BEEF-vdW on rev-vdW-DF2 geometries gives an ordered monolayer of the alkyne C12H5F17 (R-C≡CH → RCC* + ½ H2, R = 1H,1H,2H,2H-perfluorodecyl) on clean rhodium (111) surface (surface density 2.68 molecules per nm², 1 in each cell) (remark: not checked against measurements) an energy of reaction per attached molecule starting from the unfunctionalised substrate and the gas (negative if downhill) of -2.30 eV and a surface work function prior to functionalisation of 5.36 eV.

rev-vdW-DF2 gives an ordered monolayer of the phosphonic acid C6H7O3P (R-PO(OH)2 → RPO3H* + ½ H2, R = phenyl) on uncoated RuAl(110) substrate (surface density 3.99 molecules per nm², 2 in each cell) (remark: not checked against measurements; r2SCAN+rVV10's magnetism here may be an artefact) an energy of reaction per attached molecule starting from the unfunctionalised substrate and the gas (negative if downhill) of -2.30 eV, a monolayer formation energy per unit area from the uncoated surface and the gas (negative if favourable) of -9.2 eV/nm² and a surface work function prior to functionalisation of 4.95 eV.

BEEF-vdW on rev-vdW-DF2 geometries predicts that an ordered monolayer of the thiol C6H5F9S (R-SH → RS* + H*, R = 1H,1H,2H,2H-perfluorohexyl, H* on a surface anion) on uncoated GaN(10-10) substrate (surface density 2.43 molecules per nm², 2 in each cell) (remark: not checked against measurements) has an energy of reaction per attached molecule starting from the unfunctionalised substrate and the gas (negative if downhill) of -2.92 eV.